1. Ti4Sc3 [P6_3/m]: r²SCAN nearest-neighbour Ti–Ti distance 2.90 angstrom, nearest-neighbour Sc–Ti distance 3.00 angstrom
2. PdCu5Cl12 [P-1]: r²SCAN+rVV10 shifted to the HSE06 gap refractive index in the long-wavelength limit 2.04, ε∞ 4.15, index of refraction at 589 nm 2.18, Δn(λ → ∞) 0.419, birefringence at a wavelength of 589 nm 0.534, E_onset (direct absorption, α = 1/μm) 2.43 eV
3. Cu3Mo2O8(OH)2 [P21/c]: r²SCAN bulk elastic modulus 54 GPa
4. RhOsCe2As2O2 [P-4m2]: r²SCAN V/N 17 Å³/atom
5. Ba3TeO6 (barium orthotellurate) [P2_1/c]: r²SCAN number of electrons in occupied 5p states per Ba atom 5.9, DOS-weighted average of E − E_VBM over occupied Ba 5p states -10.73 eV, number of electrons in occupied 5s states per Te atom 0.7, DOS-weighted average of E − E_VBM over occupied Te 5s states -8.43 eV, number of electrons in occupied 5p states per Te atom 1.2, DOS-weighted average of E − E_VBM over occupied Te 5p states -4.40 eV
6. PrLi3P2 [P-3m1]: r²SCAN E_form -1.1 eV per atom
7. ZrTiMoO6 [Pc]: r²SCAN+U shear modulus G 100 GPa, Young's modulus 262 GPa, Poisson's ratio ν 0.30, D_calc 5.25 g/cc, hydrostatic bulk modulus 221 GPa, elastic anisotropy index Aᵁ 1.6
8. K2Np3O14Te2 [P-1]: r²SCAN+U magnetic moment 0.0 Bohr magnetons per atom
9. KFe2HSe4O12 [P2]: r²SCAN+U mean atoms-in-molecules (AIM) basin volume for K 19.5 Å³, mean atoms-in-molecules (AIM) basin volume for Fe 7.7 Å³, mean atoms-in-molecules (AIM) basin volume for H 1.5 Å³, mean atoms-in-molecules (AIM) basin volume for Se 15.7 Å³, mean atoms-in-molecules (AIM) basin volume for O 15.0 Å³
10. Ac2CeRb3S6 [C2/m]: r²SCAN+rVV10 nearest-neighbour Ce–S distance 2.90 angstrom, nearest-neighbour Ac–S distance 3.00 angstrom, nearest-neighbour Rb–S distance 3.35 angstrom
11. La4P2Cl3 [P-3m1]: r²SCAN+rVV10 number of electrons in occupied 3p states per Cl atom 5.3, mean energy of the filled chlorine 3p states measured from the Fermi level -5.80 eV
12. Na4Sc3VO8 [R-3m]: r²SCAN+U Vzz(Sc) 2.61 ×10²¹ V/m², (Vxx − Vyy)/Vzz at the Sc site 0.02, unsigned quadrupole coupling constant (QCC) of Sc 13.9 MHz, highest NQR transition frequency for Sc 2.98 MHz, Vzz(V) 8.08 ×10²¹ V/m², (Vxx − Vyy)/Vzz at the V site 0.02
13. Au4MgSc3 [R-3m]: r²SCAN real relative permittivity (n² − k²) at 633 nm -5.5, imaginary part of the dielectric constant at a wavelength of 633 nm 6.4
14. InPtMg3 [C2/m]: r²SCAN Vzz(In) 5.08 ×10²¹ V/m², (Vxx − Vyy)/Vzz at the In site 0.83, unsigned quadrupole coupling constant (QCC) of In 94.8 MHz, highest NQR transition frequency for In 14.9 MHz
15. UCs2Cl2F4 [C2/m]: r²SCAN+U magnetic moment on the uranium atom 1.63 Bohr magnetons
16. BiMnFeAmO6 [P21]: r²SCAN+U E_above_hull 82 meV per atom, D_calc 9.30 g/cc, formation energy with SOC -2.028 eV per atom
17. Ac2YCeO6 [P2_1/c]: r²SCAN+U magnetic polarization J 0.069 T
18. CH4N6 [P21/c]: r²SCAN+rVV10 shear modulus G 8.0 GPa, Young's modulus 21.1 GPa, Poisson's ratio ν 0.32, D_calc 1.69 g/cc, hydrostatic bulk modulus 17.7 GPa, elastic anisotropy index Aᵁ 17
19. AlAgBr2Cl2 [P1]: r²SCAN+SOC r²SCAN bandgap including SOC 3.85 eV
20. Ta3Te2 [I4/mmm]: r²SCAN+rVV10 bulk elastic modulus 69 GPa
21. Ga4Pd2Hf3 [C2/m]: r²SCAN DOS(EF) (with SOC) 0.63 per eV per atom
22. SnV2C [R-3m]: r²SCAN mean atoms-in-molecules (AIM) basin volume for V 9.9 Å³, mean atoms-in-molecules (AIM) basin volume for Sn 23.5 Å³, mean atoms-in-molecules (AIM) basin volume for C 11.8 Å³
23. Ba6SbS4 [Cmcm]: r²SCAN+rVV10 N(EF) 0.16 per eV per atom
24. FeCaP2O7 [P2_1/c]: r²SCAN+U shifted to the HSE06 gap refractive index at 589 nm approximately along c* 1.68, index of refraction at 589 nm along a principal axis tilted 3° from a 1.70, b-axis refractive index at 589 nm 1.71